## In5SbAs4 [I4/mmm, No. 139]
HSE06 hybrid DFT results
calculated energy gap: 0.0 eV

## Ti3Au2In [P4/mmm], at 4 GPa
r²SCAN-L results
remark: doubtful
maximum atom-resolved spin moment: 0.677 μB

## Ag2TeBr6 [R-3, No. 148]
TM results
calculated energy gap: 1.9 eV

## In8P7Sb [P-4m2]
GGA-PBEsol results
remark: doubtful: the gap is so narrow that the bands may be inverted
directionally averaged hole effective mass (harmonic mean): 0.070 m₀

## Cd2Hg2SeTe3 [Amm2, No. 38]
GGA-PBEsol results
optical reflectivity at a wavelength of 589 nm: 35.18 %
optical constant n at 589 nm: 3.164
extinction coefficient at 589 nm: 1.478
optical constant n at 193 nm: 1.366
extinction coefficient at 193 nm: 2.213

## CdZnSnO4 [Pmma, No. 51], -3% uniaxial strain along [001]
optB88-vdW results
remark: doubtful
directionally averaged hole effective mass (harmonic mean): 3.266 m₀

## Ti2W2Co2NiPt [Cmmm], +1% biaxial strain in the (001) plane
GGA-PBEsol results
calculated energy gap: 0.0 eV

## Mg2ZnO3 [I4/mmm], +1% biaxial strain in the (100) plane
GGA-PBEsol results
calculated energy gap: 2.2 eV